{"formula": "triclinic Be₂SnSiPAs₃", "sg": "P1, No. 1", "xc": "DFT (r2SCAN)", "harmonic mean of the directional hole effective masses [m_e]": 0.230}
{"formula": "orthorhombic MgCdHgTe₃", "sg": "C222₁, No. 20", "xc": "DFT (r2SCAN)", "harmonic mean of the directional hole effective masses [m_e]": 0.246, "Voigt–Reuss–Hill shear modulus [GPa]": 13.82, "Young's modulus (Voigt–Reuss–Hill average) [GPa]": 37.12, "Poisson's ratio νH in the Hill approximation": 0.343, "polycrystalline longitudinal elastic wave velocity vl [km s⁻¹]": 3.178}
{"formula": "Sr3NiN2O", "sg": "P4/mmm", "xc": "DFT-PBEsol", "remark": "doubtful: the gap is so narrow that the bands may be inverted", "harmonic mean of the directional hole effective masses [m_e]": 0.820}
{"formula": "Sr4SeTe3", "sg": "Cmmm", "case": "+2.4% uniaxial strain along [100], other dimensions held", "xc": "DFT-PBEsol", "harmonic mean of the directional hole effective masses [m_e]": 0.360, "strain energy [meV per atom]": 3.893, "uniaxial stress (tension positive) [GPa]": 1.492}